| Crystal | Space group | System | Theory | Remark | Result |
|---|---|---|---|---|---|
| GaAs | F-43m, no. 216 | under isotropic tensile stress | DFT (PBEsol) | not checked against measurements | first-peak true stress of the perfect crystal under hydrostatic tensile loading 10.6 GPa; mean linear strain ε_eng at σ_peak 14 % |
| TiN | Fm-3m, no. 225 | under isotropic tensile stress | r2SCAN meta-GGA | not checked against measurements; run without spin, though a magnetic state lies lower at the highest stress; in r2SCAN an instability sets in before the peak | first-peak true stress of the perfect crystal under hydrostatic tensile loading 50.7 GPa; mean linear strain ε_eng at σ_peak 16 %; ideal strength normalized by the triaxial modulus 3B 0.057 |
| LiNbO3 | R3c, no. 161 | LiNbO3-type structure, in hydrostatic tension | HSE06 on r2SCAN geometries | not checked against measurements; in r2SCAN an instability sets in before the peak | ideal hydrostatic tensile strength (estimated at the r2SCAN peak strain) 7.71 GPa |
| Ga2O3 | C2/m, no. 12 | β-gallia-type structure, axes b < c < a, β = 104°, in hydrostatic tension | r2SCAN meta-GGA | not checked against measurements; in r2SCAN an instability sets in before the peak; the crystal gives way abruptly | first-peak true stress of the perfect crystal under hydrostatic tensile loading 18.4 GPa; mean linear strain ε_eng at σ_peak 4.8 % |
| LiTaO3 | R3c, no. 161 | LiNbO3-type structure, in hydrostatic tension | DFT (PBEsol) | not checked against measurements | first-peak true stress of the perfect crystal under hydrostatic tensile loading 9.55 GPa; mean linear strain ε_eng at σ_peak 5 % |
| AlN | P63mc, no. 186 | B4 structure, equitriaxial tension | HSE06 on r2SCAN geometries | not checked against measurements | ideal hydrostatic tensile strength (estimated at the r2SCAN peak strain) 38.1 GPa |
| CoSi2 | Fm-3m | fluorite-type structure, in hydrostatic tension | DFT (PBEsol) | not checked against measurements | first-peak true stress of the perfect crystal under hydrostatic tensile loading 28.7 GPa; mean linear strain ε_eng at σ_peak 14 % |
| HfO2 | P21/c, no. 14 | baddeleyite cell with a < b < c and monoclinic angle 100°, under isotropic tensile stress | RPBE | not checked against measurements; the functionals may not fail in the same way | first-peak true stress of the perfect crystal under hydrostatic tensile loading 7.49 GPa; mean linear strain ε_eng at σ_peak 1.7 % |
| Ge | Fd-3m, no. 227 | under isotropic tensile stress | r2SCAN meta-GGA | not checked against measurements | first-peak true stress of the perfect crystal under hydrostatic tensile loading 10.8 GPa; mean linear strain ε_eng at σ_peak 16 %; ideal strength normalized by the triaxial modulus 3B 0.051 |